An In atom (neighbours O at 2.07, 2.11, 2.15, 2.15 and 2.29 Å; H at 2.01 Å; nearest metal Ga at 3.00 Å; 2.01 Å from the defect) at an O vacancy holding one H (charge 0; as H on metal; the missing O was bonded to 2 In, 1 Ga and 1 Zn; nearest metals Zn at 1.6 Å, In at 2.1 Å, In at 2.7 Å, Ga at 3.2 Å and Zn at 3.5 Å) in InGaZnO$_{4}$ in a low-density amorphous state at 5.53 g/cm³ was studied in HSE06 on r2SCAN geometries (remark: a learned potential made the glass; this form is never the stable one in HSE06), where its local s spin magnetization inside the PAW sphere equals 0.011 electrons, its on-site p spin magnetisation within the PAW radius equals 0.014 electrons and its l = 2 spin population in the atom's PAW augmentation sphere equals 0.009 electrons.

A Ga atom (neighbours O at 1.82, 1.85, 1.86 and 1.92 Å; nearest metal In at 3.01 Å; 4.53 Å from the defect) at an O vacancy (charge +1; the missing O was bonded to 2 In, 1 Ga and 1 Zn; nearest metals In at 2.0 Å, In at 2.0 Å, Ga at 2.2 Å, Zn at 2.5 Å and Zn at 3.6 Å) in In-Ga-Zn oxide (amorphous, 1:3:2 metal atomic ratio) was studied in r²SCAN (remark: a learned potential made the glass; this form is never the stable one in HSE06), where its local s spin magnetization inside the PAW sphere equals 0.008 electrons, its on-site p spin magnetisation within the PAW radius equals 0.008 electrons and its l = 2 spin population in the atom's PAW augmentation sphere equals 0.001 electrons.

Within HSE06 on r2SCAN geometries, an O atom (neighbours In at 2.04 Å (which has 6 O), In at 2.09 Å (5 O), In at 2.13 Å (6 O); 3.0 Å from the defect) at an O vacancy (charge +1; the missing O was bonded to 1 In and 2 Ga; nearest metals Ga at 1.7 Å, Ga at 2.2 Å, In at 2.2 Å, In at 3.2 Å and Ga at 3.2 Å) in amorphous In-Ga oxide (In:Ga = 3:1) (remark: a learned potential made the glass; this form is never the stable one in HSE06) is found to have a local s spin magnetization inside the PAW sphere of 0.004 electrons and an on-site p spin magnetisation within the PAW radius of 0.044 electrons.